NbRu3 (I4/mmm) (-1.2% uniaxial strain along [001]) was studied in SevenNet-l3i5 (machine-learned potential), where its strain energy equals 0.401 meV atom⁻¹ and its uniaxial stress (tension positive) equals -0.681 GPa.
Within PET-OMat-S (machine-learned potential), Cd3Mg2S3Se2 (No. 160) is found to have a K0 of 49 GPa.
Zn6NbHf (No. 123) was studied in hybrid DFT (HSE06), where its theoretical bandgap equals 0.0 eV.
Within SCAN, CoTa (No. 123) (on the lattice of TaPd) is found to have a theoretical bandgap of 0.0 eV.
Within MACE-MPA-0 (machine-learned potential), Sn3As2Se6 (No. 162) is found to have a K0 of 41 GPa.
Pt2Fe2V (No. 12) (-1% uniaxial strain along [010]) was studied in DFT (r2SCAN) (remark: doubtful), where its magnetic moment per atom equals 0.9 μ_B/atom.
BaCa2CuSnSiO8 (P3) was studied in MACE-MPA-0 (machine-learned potential), where its formation energy from the elements equals -2.4 eV atom⁻¹.
Within DFT (r2SCAN), Sc4RuCo (P4/mmm) (+1% biaxial strain in the (001) plane) is found to have a magnetic moment per atom of 0.2 μ_B/atom.
Within DFT-PBEsol, OsRb4O4 (No. 12) is found to have a formation energy from the elements of -1.3 eV atom⁻¹.
Within BEEF-vdW, CoPt4CrP (No. 123) is found to have an average DOS within approximately ±0.2 eV of the Fermi level of 1.038 states/eV per atom, a spin polarisation near the Fermi level of 44.94 % and a largest on-site spin moment of 2.759 μB.
ZnPd2Y (No. 51) (on the lattice of YNi2Zn) was studied in DFT (LDA), where its average DOS within approximately ±0.2 eV of the Fermi level equals 0.492 states/eV per atom.
Within rMS-RPBEl, HfSc2SrO6 (No. 187) is found to have a theoretical bandgap of 0.0 eV.